Task: estimate the AM05 result for a Cu_i^{0} center in Cu4Ga3O8Sc (P2/m) (32-atom host supercell).
Answer: calculated largest energy gap near the Fermi level 0.771 eV and calculated energy gap between occupied and unoccupied states 0.000 eV

Task: estimate the HSE06 result for barium metaplumbate (Imma).
Answer: calculated largest energy gap near the Fermi level 0.549 eV and calculated energy gap between occupied and unoccupied states 0.549 eV

Q: What does HSE06+D3(BJ) give for a Ge_Sb center (site 2 of 4) in ordered Sb2Se0.5Te2.5 (R3m) (1/16 substitution)?
A: The calculated largest energy gap near the Fermi level is 0.476 eV and the calculated energy gap between occupied and unoccupied states is 0.000 eV.

Q: What does N12 give for a Zn_Au center in AsAuKRb (Ama2) (1/8 substitution)?
A: The calculated largest energy gap near the Fermi level is 0.949 eV and the calculated energy gap between occupied and unoccupied states is 0.000 eV.

Task: estimate the DD-RSH-CAM result for Rb2PdHg2Cl8 (C2/m).
Answer: calculated largest energy gap near the Fermi level 5.989 eV and calculated energy gap between occupied and unoccupied states 5.989 eV

Q: What does HSE06 give for Bi substituting for S in Ag2SO3 (P21/c) (1 in 8) (remark: doubtful: the cell isn't fully relaxed)?
A: The calculated largest energy gap near the Fermi level is 2.188 eV, the calculated energy gap between occupied and unoccupied states is 1.212 eV, the total spin magnetic moment of the cell is 1 Bohr magnetons and the highest spin moment of any atom is 0.285 Bohr magnetons.
Experimentally, undoped Ag2SO3 (P21/c) has an optical gap of 3.31 eV (powder, UV-vis diffuse reflectance).

Q: What does HSE06 give for BiMnNbO5 (P1)?
A: The calculated largest energy gap near the Fermi level is 3.885 eV, the calculated energy gap between occupied and unoccupied states is 3.885 eV and the highest spin moment of any atom is 4.386 Bohr magnetons.

Q: What does HSE06 give for a Sr_Y center in N3WY (P2_1/m) (1/8 substitution) (remark: doubtful: the k-mesh, or the interpolation on it, may be too coarse)?
A: The calculated largest energy gap near the Fermi level is 2.655 eV.